{"compound": "PrAg16Ga8Al7Se32", "space_group": "P-4", "method": "HSEsol", "volume [Å³/atom]": 24.5}
{"compound": "ramsdellite TiO2", "system": "(102) slab", "method": "r2SCAN", "surface energy [J/m2]": 0.72, "experiment": "TiO2 (rutile, P42/mnm): mean surface energy = 2.2 J/m² (surface enthalpy)"}